crystal  space group  case  functional  calculated band gap [eV]  measured
CsHS  I4/m  -  rMS-RPBEl  4.05  -
In5N2As2Sb  R3m  -  vdW-DF2  0.00  -
CoPdSi₄  R3̄m  (112̄0) slab, 7.7 Å thick  DFT-r2SCAN  0.00  -
HfTi₂Ge₂  P4/mbm  -  DFT-PBEsol  0.00  -
GaAl2AsSb2  Cm  (010) surface, 4.2 Å film  rSCAN  1.72  -
KLiMgO₂  C2/m  (100) slab, 9.3 Å thick  r2SCAN+D4  3.30  -
V₃Mo₂  R3̄m  (112̄0) slab, 8.5 Å thick  HISS  0.00  -
MgTiO3  P-1  (100) surface, 5.0 Å film  DFT-HSE06  5.20  bulk MgTiO3 (R-3): band gap = 3.7 eV (298 K)
PbFCl-type NdSF  -  (100) slab, 3.9 Å thick  DFT-HSE06  3.81  bulk NdSF (tetragonal, PbFCl type, P4/nmm): optical gap = 2.6 eV (diffuse reflectance)
ordered GaP₀.₅As₀.₅  -  (010)-cut slab, t_film ≈ 14 Å, surface ∥ parent {11-20}_hex  DFT-r2SCAN  0.76  -
Cd5SSeTe3  R3m  (11-20) surface, 4.4 Å film  DFT-HSE06  2.80  -
Zr₃Fe₂Rh  P4/mmm  (110) slab, 9.0 Å thick  DFT-HSE06  0.00  -